First-principles data

We ran HSE06 on Cd on Ga's site next to a vacancy of P in zinc-blende GaP (space group F-43m) (in its lowest form at each charge) (remark: it may have changed its form; not checked against measurements) and found that its change in formation energy at +2% biaxial strain in the (001) plane in the most favourable orientation (charge -1, Fermi level at the valence band top) is -96 meV.